First-principles data

## interstitial H in amorphous InGaZnO4 of low density (4.75 g/cm³), 168-atom sample no. 7, Fermi level at the conduction band minimum, against ½H2
r2SCAN results
remark: a learned potential made the glass; not checked against measurements
lowest defect formation energy over all sites, charge state +1: -1.18 eV
formation energy E_f at the most favorable site for charge -1, with the -1 state restricted to the hydride: 0.41 eV